Calculated properties

Cs2CuYBr6 (Fm-3m); GGA-PBEsol; volume per atom 31.5 Å³ per atom
Mn3NCl3 (Pm-3m); GGA-PBEsol; volume per atom 16.0 Å³ per atom